First-principles data

Task: estimate the CCSD(T)//PBE0-D3(BJ) result for the gas-phase reaction Si(OEt)4 + H2O → Si(OH)(OEt)3 + EtOH (remark: not checked against measurements; the barrier from the reactants' complex may be much higher).
Answer: enthalpy of activation at 298 K (one step, relative to separated reactants) 90.1 kJ/mol

Q: What does CCSD(T)//PBE0-D3(BJ) give for the gas-phase reaction AlH3(NMe3) + NH3 → AlH2(NH2)(NMe3) + H2 (remark: not checked against measurements; the barrier from the reactants' complex may be much higher)?
A: The enthalpy of activation at 298 K (one step, relative to separated reactants) is 76.1 kJ/mol.